{"formula": "InGaZnO₄ quenched into the amorphous state at 270 K ps⁻¹", "case": "O atom (bonded to 2 In, 1 Ga and 1 Zn; 3.93 Å from the defect) at interstitial H (charge -1; as H on metal; nearest metals In at 1.7 Å, Zn at 3.0 Å, Ga at 3.2 Å, Zn at 3.4 Å and Zn at 3.5 Å)", "xc": "r2SCAN meta-GGA", "remark": "not checked against measurements; a learned potential made the glass; usually not the lowest form at this charge; without the cell's charged background, about 0.2 eV higher per unit of positive charge; with the core hole its sign may differ", "O 1s BE shift (initial state only) vs. mean O BE of the defect-free film [eV]": 0.39, "initial-state O 1s core-level shift (CLS) from the same atom's binding energy in the pristine structure [eV]": -0.46}
{"formula": "Ta₂Si", "sg": "#140", "case": "silicon vacancy (VSi)", "xc": "RPBE + dilute-defect thermodynamics", "remark": "not checked against measurements", "E_f,eff (low T, stoichiometric composition) [eV]": 2.42}
{"formula": "clean Rh(111)", "case": "Cl atom (in Cl5W; bonded to W) of reacted WCl6 (split into Cl5W (on Rh) and Cl (on Rh)), surface coverage 1.01 nm⁻²", "xc": "r2SCAN+rVV10", "remark": "other products may be lower", "chlorine–tungsten bond length [Å]": 2.34, "vertical position with respect to the top non-H surface atom prior to adsorption [Å]": 4.4}
{"formula": "α-cristobalite SiO2(101) with 4.9 single silanols per nm²", "case": "band of the O-H stretch of OH bonded to Hf (the lower in wavenumber of 2 such; one mode per cell) at the reacting site after the step Hf-O-H* + SiCl4 → Hf-O-SiCl3* + HCl (earlier: HfCl4 binds at O-H and loses Cl as HCl, then H2O replaces the grafted group's Cl with OH, releasing HCl (three times)), 1.6 nm² cell", "xc": "GGA-PBEsol", "remark": "not checked against measurements; a dipole slope is far from the other methods'; the product may have lower forms", "infrared band strength per cell for out-of-plane polarisation [km/mol]": 20}